DFT results

CH3C(CH2)OH/Ru(10-15); rev-vdW-DF2; smallest bond length between C of the adsorbate and Ru of the surface 2.16 Å; smallest bond length between O of the adsorbate and Ru of the surface 2.24 Å; longest C-C bond length in the adsorbate 1.50 Å; d(C–O) in the adsorbate 1.45 Å